BiY3Te2 (space group Immm); r2SCAN+rVV10; interband ε2 (3 eV): 7.6; interband ε2 (5 eV): 10
Cu2Ni5SiB2 (space group P4/mbm); DFT-r2SCAN; interband ε2 (3 eV): 8.8; interband ε2 (5 eV): 6.4